Simulation summary

GGA-PBEsol gives GeSi$_7$C$_7$Sn (P3m1) (-1% uniaxial strain along [0001]) a lattice constant a of 3.192 Å, a lattice constant c of 21.56 Å, a density of 4.120 g/cm³, a mean distance to the nearest neighbour of 1.921 Å, a shortest distance from C to its first shell of neighbours of 1.828 Å and a longest distance from C to its first shell of neighbours of 2.058 Å.
GGA-PBE gives GaAlN$_2$ (P3m1) (-1% biaxial strain in the (0001) plane) a lattice constant a of 3.141 Å, a lattice constant c of 10.33 Å, a density of 4.693 g/cm³, a mean distance to the nearest neighbour of 1.918 Å, a shortest distance from Al to its first shell of neighbours of 1.906 Å and a longest distance from Al to its first shell of neighbours of 1.911 Å.